compound & space group & system & method & remark & result \\
\hline
reaction Zn(C2H5)(dmap)* → Zn(dmap)* + C2H5* on Cu(111) & - & dmap: 1-dimethylamino-2-propoxide & harmonic transition-state theory on RPBE//rev-vdW-DF2 & the reactant is unbound in this method, so this means little & log10(k$_f$/s⁻¹) at 200 °C 5.7; log10(k$_f$/s⁻¹) at 300 °C 6.8; log10(k$_f$/s⁻¹) at 400 °C 7.6 \\
gas-phase reaction [GaH2Cl]2 → 2 GaH2Cl & - & - & a collision-limit estimate on CCSD(T)//PBE0-D3(BJ) & not checked against measurements & upper-bound log10 k(p→∞) at 200 °C, with k in s⁻¹ 6.0; upper-bound log10 k(p→∞) at 300 °C, with k in s⁻¹ 8.0; upper-bound log10 k(p→∞) at 400 °C, with k in s⁻¹ 9.4 \\
near-interface Al_Ga plus F in an a-Al$_2$O$_3$/a-InGaZnO$_4$ stack & - & a-InGaZnO$_4$ side of interface 1, d = 2.2 Å & r2SCAN & one site in one model; shallow levels aren't counted & stable defect charge at E$_F$ − E$_V$ = 0, with E$_V$ that of a-InGaZnO$_4$ 1 e; q at E$_F$ = E$_{CBM}$ of amorphous InGaZnO$_4$ -1 e \\
amorphous Si3N4 with 4.3 NH2 and 4.3 NH per nm² & - & reaction N-H* + MoO2Cl2 → N-MoO2Cl* + HCl at a full inhibitor layer of hexafluoroacetylacetone (enol) (bound by Hhfac + NH2* → C5HO2F6* + NH3; 1.7 per nm²), 1.16 nm² cell & HSE06-D3(BJ)//r2SCAN+rVV10 & not checked against measurements; its edge-sharing tetrahedra may be unusually reactive; one patch of a glass that a learned potential made; the slab has a lower form & E$_{TS}$ relative to the separated reactants 0.55 eV; barrier height measured from the adsorbed state 0.99 eV; ΔE$_{rxn}$ (separated reactants → adsorbed products) 0.21 eV; ΔE, separated reactants → separated products 0.39 eV \\
the transition state of the gas-phase protolysis NbCl5 + CH3CH(CH3)OH → Nb(CH3CH(CH3)O)Cl4 + HCl & - & singlet path & ωB97X-D3(BJ) & - & r_Nb–Cl (breaking bond) 2.73 angstrom; Mayer bond order of the breaking Nb–Cl bond 0.52; r_H–O (breaking bond) 1.35 angstrom; Mayer bond order of the breaking H–O bond 0.26; forming Nb–O bond length 1.98 angstrom; forming-bond Nb-O Mayer BO 0.74 \\
GaN & - & hydrogen interstitial (H$_\text{i}$), charge -1, C3v symmetry, local vibrational mode: the 2nd highest of 2 & HSE06 at r2SCAN's lattice & - & harmonic frequency ω 1250 cm^-1 \\
reaction NiCp(NO)* + O* → Ni(cyclo[CCHCHCHCH])(NO)* + OH* on Ni(111) & - & - & optB88-vdW//rev-vdW-DF2 & this method puts whole depositions too far uphill; a ligand is bound by another atom than usual & ΔE of reaction with adsorbates at infinite separation -0.22 eV \\
non-crystalline TiO$_2$ with 4.1 surface OH groups per square nanometer & - & Hf(NO3)4 adsorbed, 1.46 nm² surface unit cell, gas-phase pressure of 10 Pa & transition-state theory on ωB97M-V//r2SCAN+rVV10 & not checked against measurements; one patch of a glass that a learned potential made & log10 of the fractional coverage of physisorbed or chemisorbed intact molecules in equilibrium with the gas at 250 °C, not counting reactions -0.1 \\
hexagonal La$_2$O$_3$ & P$\bar{3}$m1, trigonal & lanthanum vacancy defect (VLa), spin-polarized, total moment 1 μB at charge state 0 and 0 μB at charge state -1, not the lowest-energy structure but a metastable one at charge state -1 & r2SCAN & the same atoms are lower as another defect; such values missed their lab check & effective phonon energy ħΩ in charge state 0, along the 0/-1 configuration coordinate 22 meV; E(q = -1, R$_{eq}$ of q = 0) − E(q = -1, R$_{eq}$ of q = -1) 1.25 eV; HR factor, q = -1, starting at the q = 0 geometry 37; effective phonon energy ħΩ in charge state -1, along the 0/-1 configuration coordinate 30 meV; free-to-bound emission linewidth at 0 K (electron capture in charge state 0) 0.52 eV \\
unimolecular decomposition of AlHBr(g) to AlBr(g) and H(g) & - & - & PBE0-D3(BJ)//ωB97X-D3(BJ) & not checked against measurements & dissociation energy at 0 K 1.56 eV \\
InGaZnO$_4$ in the amorphous state & - & Ga atom (bonded to 4 O; 3.74 Å from the defect) at an O vacancy (charge 0; the missing O was bonded to 3 In and 1 Zn; nearest metals In at 1.7 Å, Zn at 1.7 Å, In at 2.3 Å, In at 2.6 Å and Ga at 3.6 Å) & HSE06 on r2SCAN geometries & such values missed their lab check; a learned potential made the glass; the sign means little, as η is near 1 & ⁷¹Ga NMR quadrupolar coupling parameter C_Q 9.5 MHz \\
gas-phase reaction CH3CCC(CH3)O → CH3C(O)CCCH2 + H & - & - & a collision-limit estimate on ωB97M-V//PBE0-D3(BJ) with Lindemann falloff & not checked against measurements & log10(k$_{max}$ / s⁻¹) at 300 °C in 100 Pa N$_2$, with k$_{max}$ an upper bound on the rate constant -17.5 \\
Si & - & substitutional rhenium (ReSi), charge 0, spin 1/2, about D2d symmetry, nucleus: Si with 4 Si at 2.35 to 2.37 Å, 3.86 Å from the atom with the most spin, mean of 4 alike & r2SCAN on HSE06 geometries & a mean over unlike nuclei or directions & Voronoi atomic spin population ρ 0.009 electrons \\
amorphous 4:1:1 indium-gallium-zinc oxide & - & In atom (bonded to 6 O; 3.74 Å from the defect) at interstitial H (charge -1; as a hydroxyl; nearest metals Ga at 2.5 Å, In at 2.6 Å, In at 2.7 Å, Ga at 2.8 Å and In at 3.1 Å) & LAK on r2SCAN geometries & such values missed their lab check, which had only other elements; a learned potential made the glass; metals trap two of the electrons, and in HSE06 such forms are almost never as stable as charge +1; includes a lasting rearrangement of the glass & ¹¹⁵In nuclear quadrupole coupling constant (C_Q) 151 MHz \\
HfF$_4$(100) surface & - & top Hf atom (originally bonded to 6 F) carrying 3 Me2amd (the surface has 3 F fewer; Me2amd = N,N'-dimethylacetamidinate), 1.52 nm^2 surface supercell & r2SCAN+rVV10 & a state may be metastable & Bader charge of the Hf atom 2.65 e; Q$_{Bader}$(ligands, total) -1.48 e; Δz of the Hf atom (positive outward) 1.80 angstrom; d$_{min}$(Hf–surface) 2.13 angstrom; remaining surface coordination of the Hf atom, ligands excluded 2 \\
aqueous conversion of [Ti(C9H6NO)(OH)3(H2O)] (distorted octahedral, singlet, ligand bound by 1 phenolic O and 1 ring N) to [Ti(C9H6NO)(OH)3] (trigonal bipyramidal, singlet, ligand bound by 1 phenolic O and 1 ring N) & - & balanced by liquid water; ligand, in any protonation state: 8-hydroxyquinolinate & PBE0-D3(BJ)/SMD//B3LYP-D4 with no outer waters & not checked against measurements & ΔG° at 25 °C -3.4 kJ/mol \\
pristine (110) facet of Ta & - & ordered monolayer of the thiol C2H6S (R-SH → RS* + ½ H2, R = ethyl) & optB88-vdW on rev-vdW-DF2 geometries & this kind of calculation missed its lab check & grafting density giving the lowest per-molecule energy (of 3.72, 4.35 and 5.21) 3.72 molecules/nm² \\
SiC & P63mc & 4H polytype, in compression along [10-10], other stresses relaxed & r2SCAN & - & transverse strain along [$\bar{1}$2$\bar{1}$0] at 19% compressive strain 10.7 %; transverse strain along [$\bar{1}$2$\bar{1}$0] at 20% compressive strain 12.2 % \\
AlH3(N(CH3)3) adsorbed on Mo(110) precovered with 10.7 F per nm² & - & cell cross-section 1.12 nm^2 & optB88-vdW//rev-vdW-DF2 & the same calculation in rev-vdW-DF2 missed its lab check on clean surfaces; the layer rearranges into a higher form than its reference, and a lower one may exist; an adsorbed state may be short-lived; it may split as it lands; the layer has a lower arrangement that the search missed & E$_{ad}$ (negative = bound) -3.13 eV; ΔΔE_ads vs. clean surface (positive = weaker binding) 0.29 eV \\
O-site N dopant in amorphous InGaZnO (In/Ga/Zn = 1/4/1) & - & at the oxygen site bound to gallium at 1.83 and 1.87 Å and to indium at 2.25 Å before defect formation & DD-PBE0 & a learned potential made the glass; not checked against measurements, and a related check on crystals missed; one site in one model & energy change on filling the oxygen vacancy from ½N$_2$ (charge 0 before and -1 after, Fermi level at the conduction band edge, negative if favourable) -0.81 eV; energy change on filling the oxygen vacancy from ½N$_2$ (charge +2 before and -1 after, Fermi level at the conduction band edge, negative if favourable) -2.61 eV \\
thermal ALD of Ru on Ru(10-15) from Ru(C6H6)(chd), then CH3OH & - & doses: 10 Pa for 2 s then 100 Pa for 10 s, with 5 s purges, chd: 1,3-cyclohexadiene & a mean-field microkinetic model on RPBE//rev-vdW-DF2 (worse than guessing on published processes) & this model missed its lab check; every site acts as a step edge in the model; the precursor already loosens a ligand as it lands; the model has no sink for the precursor's carbon, so any that stays limits growth & low-temperature edge of the ALD window for temperatures scanned from 50 to 400 °C 200 °C \\
In-Ga-O in the amorphous phase (In:Ga at. ratio 1:1) & - & O atom (bonded to 1 In and 3 Ga at 1.85 to 2.58 Å), pristine structure from quench run 2 & r2SCAN with semicore states & such values missed their lab check; a learned potential made the glass & C_Q (e²qQ/h) of ¹⁷O -4.33 MHz \\
gaseous Ru(EtCp)(dmpd) & - & name: (2,4-dimethylpentadienyl)(ethylcyclopentadienyl)ruthenium (DER) & ωB97X-D3(BJ) & - & Hirshfeld atomic charge of Ru 0.34 e; Hirshfeld charge of the ethylcyclopentadienyl group -0.11 e; Hirshfeld charge on the 2,4-dimethylpentadienyl ligand -0.24 e \\
Ti(CH2)(CH3) adsorbed on Al-terminated Al3Ti(110) & - & - & RPBE//rev-vdW-DF2 & the same calculation in rev-vdW-DF2 missed its lab check & energy of formation from Ti(s), CH$_4$(g) and H$_2$(g) 1.63 eV \\
protolytic cleavage of a ligand from MoCl$_4$ by HN(CH$_3$)$_2$ yielding Mo(N(CH$_3$)$_2$)Cl$_3$ and HCl in the gas phase & - & - & r2SCAN-D4//ωB97X-D3(BJ) & the same calculation in ωB97M-V missed its lab check on activation energies & ΔH‡(298 K) relative to separated reactants on the triplet surface 24.8 kJ/mol \\
the gas-phase dissociative electron attachment e⁻ + CHCl2I → CCl2I⁻ + H & - & - & B2GP-PLYP-D3(BJ)//ωB97X-D3(BJ) & not checked against measurements & 0 K thermochemical limit for the reaction 1.72 eV \\
one Ti atom on free-standing monolayer h-BN with a 21.8° tilt boundary of pentagons and heptagons, with N-N bonds & - & - & RPBE on r2SCAN+rVV10 geometries & the same calculation in r2SCAN+rVV10 missed its lab check & binding energy at the most stable site, relative to the free atom (positive = bound) 3.35 eV; energy of the lowest-energy site referenced to the adatom on the pristine sheet -2.98 eV \\
GaN in the flat-layer P6_3/mmc-type hexagonal structure (planarity imposed), with Mg on 16.7% and Si on 16.7% of cation sites & - & fully relaxed, single Ga$_{32}$Mg$_8$Si$_8$N$_{48}$ SQS & r2SCAN+rVV10 & - & effective coordination of Ga atoms 3.8; average bond length l$_{av}$ of Ga 1.957 angstrom; effective coordination of Mg atoms 4.5; average bond length l$_{av}$ of Mg 2.079 angstrom; effective coordination of Si atoms 3.8; average bond length l$_{av}$ of Si 1.798 angstrom \\
wurtzite-structured Al$_{0.67}$Sc$_{0.33}$N(0001) thin film with tungsten-terminated WN(0001) top and bottom electrodes shorted together & - & WN of NiAs structure type constrained to the film's in-plane cell, ordered alloy 8 cationic layers thick with minority cations along zigzag chains, one domain, sharp interfaces & PBEsol in Quantum ESPRESSO on r2SCAN+rVV10 geometries & the same calculation in HSE06 missed its lab check & electron SBH at the interface on the tail side of the polarization vector 0.42 eV; electron barrier height for polarization directed toward the interface 1.27 eV; Φ$_p$ (P pointing away from the interface) 2.45 eV; hole SBH at the interface on the head side of the polarization vector 1.60 eV \\
dehydrated amorphous SiO$_2$ surface exposing strained silicon atoms and bearing 1.4 free OH groups per square nanometer & - & C atom (in C4H10O3P; bonded to 2 H, C and P) of reacted BuPO3H2 (split into C4H10O3P (on Si) and H (on O)), coverage = 0.69/nm2 & r2SCAN on r2SCAN+rVV10 geometries & one small patch, and a learned potential made the glass; the surface is metastable, as it has a lower form; other products may be lower & Q$_{Bader}$ of C (ground state) -0.66 e; Bader charge on core-ionised C, counting the hole's positive charge -1.41 e; number of electrons gained by the adsorbate on core-hole formation from Bader analysis, which overestimates the charge transfer 0.07 \\
amorphous 1:1:4 indium-gallium-zinc oxide & - & O atom (of those within 4 Å) whose 1s level changes most at interstitial H (charge -1) & HSE06 ΔSCF on r2SCAN geometries & not checked against measurements; a learned potential made the glass; without the cell's charged background, about 0.2 eV higher per unit of positive charge; some sites include a lasting rearrangement of the glass; most sites probably have a lower form & O 1s ⟨ΔE$_b$⟩ over 16 sites (zero at the mean O binding energy of the film without defects) -0.40 eV; O 1s BE shift vs. the defect-free film's O mean (lowest of 16 sites) -1.09 eV; highest O 1s core-level shift among 16 sites, relative to the mean O 1s binding energy of the defect-free film 0.86 eV; ΔE$_B$(O 1s) averaged over the 3 sites with a first coordination shell of 1 In and 2 Zn, measured from the mean O value in the film without defects -0.94 eV; ΔE$_B$(O 1s) averaged over the 3 sites with a first coordination shell of 1 In and 3 Zn, measured from the mean O value in the film without defects -0.59 eV \\
one Si atom filling a single Ru vacancy in the uppermost plane of the Al/Ru-terminated RuAl (110) facet & - & - & rev-vdW-DF2 & this method missed its lab check on pure metals & E$_{sub}$ (Si replacing Ru, solid Si and Ru as references) -0.78 eV; impurity segregation energy, E(this site) − E(same site type 4.2 Å deep) -1.54 eV \\